We ran r2SCAN+U on CuNi2TeO6 [P1] (at T = 600 K) and found that its median free path (heat carriers) is 21 nm, its median speed (heat carriers) is 3.4 km/s and its median lifetime (heat carriers) is 5.5 ps.

When MgSiO3 [Pbcn] (at 600 K) is calculated with r²SCAN, the median free path (heat carriers) is 3.9 nm, the median speed (heat carriers) is 3.8 km/s and the median lifetime (heat carriers) is 1.0 ps.

We ran r²SCAN on Be2TeS [I-42d] (at T = 600 K) and found that its median free path (heat carriers) is 120 nm, its median speed (heat carriers) is 3.1 km/s and its median lifetime (heat carriers) is 41 ps.

We ran r²SCAN on BeB2C2 [Pmmn] (at T = 600 K) and found that its median free path (heat carriers) is 46 nm, its median speed (heat carriers) is 8.9 km/s and its median lifetime (heat carriers) is 4.6 ps.

We ran r2SCAN+rVV10 on In2TeS4 [I4/m] (at T = 600 K) and found that its median free path (heat carriers) is 23 nm, its median speed (heat carriers) is 1.9 km/s and its median lifetime (heat carriers) is 10 ps.

We ran r2SCAN+rVV10 on K2ZnSiSe4 [Fddd] (at T = 300 K) and found that its median free path (heat carriers) is 4.1 nm, its median speed (heat carriers) is 1.5 km/s and its median lifetime (heat carriers) is 2.5 ps.

We ran r²SCAN on Sr3AlHO4 [I4/mcm] (at T = 300 K) and found that its median free path (heat carriers) is 4.0 nm, its median speed (heat carriers) is 2.7 km/s and its median lifetime (heat carriers) is 2.1 ps.

When Nowotny–Juza LiZnN (at T = 300 K) is calculated with r²SCAN, the median free path (heat carriers) is 29 nm, the median speed (heat carriers) is 3.5 km/s and the median lifetime (heat carriers) is 8.8 ps.

We ran r2SCAN+rVV10 on BaSe3 [P-421m] (at T = 300 K) and found that its median free path (heat carriers) is 15 nm, its median speed (heat carriers) is 1.8 km/s and its median lifetime (heat carriers) is 7.3 ps.

When InAlCr2O6 [R3] (at T = 600 K) is calculated with r2SCAN+U, the median free path (heat carriers) is 43 nm, the median speed (heat carriers) is 4.1 km/s and the median lifetime (heat carriers) is 8.8 ps.

We ran r²SCAN on 10H-SiC [P3m1] (at T = 300 K) and found that its median free path (heat carriers) is 640 nm, its median speed (heat carriers) is 6.9 km/s and its median lifetime (heat carriers) is 98 ps.

When Sr2Hf3O8 [C2/m] (at T = 300 K) is calculated with r²SCAN, the median free path (heat carriers) is 73 nm, the median speed (heat carriers) is 2.6 km/s and the median lifetime (heat carriers) is 25 ps.

We ran r2SCAN+rVV10 on vacancy-ordered double perovskite Rb2PdCl6 (at T = 300 K) and found that its median free path (heat carriers) is 12 nm, its median speed (heat carriers) is 1.7 km/s and its median lifetime (heat carriers) is 6.3 ps.

We ran r²SCAN on Li4SrBi2 [R-3m] (at T = 300 K) and found that its median free path (heat carriers) is 33 nm, its median speed (heat carriers) is 1.8 km/s and its median lifetime (heat carriers) is 18 ps.

When Co5FeS8 [F-43m] (at 300 K) is calculated with r²SCAN, the median free path (heat carriers) is 110 nm, the median speed (heat carriers) is 3.3 km/s and the median lifetime (heat carriers) is 27 ps.

We ran r2SCAN+rVV10 on AuF2 [Cmce] (at T = 300 K) and found that its median free path (heat carriers) is 7.4 nm, its median speed (heat carriers) is 1.8 km/s and its median lifetime (heat carriers) is 4.3 ps.